| compound | space group | case | method | remark | softest optical mode frequency at q = 0 (negative if unstable) [cm-1] |
|---|---|---|---|---|---|
| WNbO4 | P-42_1m | - | PET-OMat-S (machine-learned potential) | doubtful: it relaxed to a cell whose proportions differ from the given one's by over 8% | 112.0 |
| Sn5Ge4Si | Cm | - | DFT (LDA) | - | 44.09 |
| V3Mo | Fm-3m | - | DFT (PBEsol) | - | 234.2 |
| LaZn2B | P6_222 | - | SevenNet-l3i5 (machine-learned potential) | - | -30.34 |
| CdInAlO4 | R3m | - | MACE-MPA-0+D3(BJ) (machine-learned potential) | - | 70.77 |
| Cu3Au-type PdCu3 | - | - | CHGNet 0.3.0 (machine-learned potential) | - | 105.1 |
| tetragonal rutile SnO2 | - | +3.6% shear strain between [100] and [001] | DFT (PBEsol) | - | 102.1 |
| TiSiO4 | Cmmm | - | rigid-ion Morse (force field) | - | 39.45 |
| Y3Al5N8 | Cmm2 | - | PET-MAD-S 1.6+D3(BJ) (machine-learned potential) | - | -149.5 |
| CsCuCl2 | Cmcm | - | PET-MAD-S 1.6 (machine-learned potential) | - | -56.26 |
| TaSi2C3 | P3m1 | - | SevenNet-l3i5 (machine-learned potential) | - | 45.37 |
| LuNaSSe | I4_1md | - | PET-MAD-S 1.6 (machine-learned potential) | - | 63.29 |